DFT results

a single Cu adatom at a B-type step on Cu(111) with Al in every other edge site was studied in transition-state theory on PBEsol with r2SCAN+rVV10's prefactor (remark: the same calculation in r2SCAN+rVV10 missed its lab check on barriers; the added element's arrangement is assumed; only a scale, as the barrier is under 3 kT), where its rate per path of hopping on the terrace (25 °C) equals 1.5e+11 s⁻¹, its rate per path of hopping on the terrace (100 °C) equals 2.5e+11 s⁻¹, its rate per path of hopping on the terrace (250 °C) equals 4.6e+11 s⁻¹ and its rate per path of hopping on the terrace (400 °C) equals 6.4e+11 s⁻¹.